DFT results

| Crystal | Space group | measured | Functional | Energy of formation [eV per atom] |
|---|---|---|---|---|
| Pb2Si4C3Ge3 | P3m1 | - | PBEsol | 0.63 |
| Pb₂ZrRuO₆ | Fm-3m, #225 | - | r2SCAN | -1.91 |
| Cd2PCl | P3m1 | - | r2SCAN | -0.48 |
| β-GaSe | P6₃/mmc, #194 | GaSe (phase not stated): formation enthalpy = -38 kcal/mol (298 K) | revPBE+D3(BJ) | -0.58 |
| SrTaSbO₆ | F-43m, #216 | - | SevenNet-0+D3(BJ) (machine-learned potential) | -2.45 |
| TaNbC2 | Cm | - | PET-MAD-S 1.6 (machine-learned potential) | -0.72 |
| Ge₄Si | I-4m2, #119 | - | PET-OMat-S (machine-learned potential) | 0.01 |
| CdHfO3 | R3c | - | r2SCAN | -2.76 |